Computed values

Task: estimate the r2SCAN+U result for Ag2CuO4 (I41/a).
Answer: elastic shear modulus 21 GPa and Young's modulus 56 GPa

Q: What does r²SCAN give for TaZrLaSrO4N2 (#4)?
A: The mass density is 7.21 g/cm^3, the formation energy ΔEcp relative to the most competing phases is 40 meV/atom and the cohesive energy of the solid is 6.91 eV per atom.